- Cd3 Mg1 S2 Se2 (Cmmm, no. 65): DFT-LDA formation enthalpy -0.73 eV/atom
- S1 Se5 Sn2 Ta1 (P3m1, no. 156): r2SCAN+D3(BJ) formation enthalpy -0.58 eV/atom
- Ge3Si4 (R-3m): OFR2 (remark: doubtful: it includes the strain energy of another functional's geometry) formation enthalpy 0.41 eV/atom
- double perovskite Ca2MnWO6: r²SCAN (remark: doubtful: it includes the strain energy of another functional's geometry) formation enthalpy -2.82 eV/atom